DFT (r2SCAN) predicts that orthorhombic Ca2 Cd1 F8 Sr1 (Pmmm, No. 47) has an average volume per atom of 14 Å³/atom. DFT (r2SCAN) predicts that Ti2VTe4 (Cm) has an average volume per atom of 25 Å³/atom. DFT (r2SCAN) gives tetragonal C1 Ni2 Ru1 Zn1 (P4/mmm, No. 123) an average volume per atom of 11 Å³/atom. DFT (r2SCAN) gives monoclinic Au1 Bi3 Pd6 (C2/m, No. 12) an average volume per atom of 20 Å³/atom.